DFT results

| crystal | system | theory | remark | result |
|---|---|---|---|---|
| O interstitial near the amorphous HfO2/monolayer MoS2 interface | 3.7 Å into the amorphous HfO2 from interface 2, bonded to 1 Hf + 1 O at charge +1, bonded to 3 Hf at charge -2 | r2SCAN+rVV10 | one site in one model; the defect moves or rebonds away from this site; its depth differs with its charge; the same calculation in HSE06 missed its lab check | Et − EV (0/-2, ML MoS2) 0.94 eV |
| H interstitial near the amorphous SiO2/monolayer MoS2 interface | 7.7 Å into the amorphous SiO2 from interface 2, bonded to 1 O at charge +1, bonded to 1 Si at charge -1 | r2SCAN+rVV10 | one site in one model; the same calculation in HSE06 missed its lab check | Et − EV (+1/-1, ML MoS2) 1.72 eV |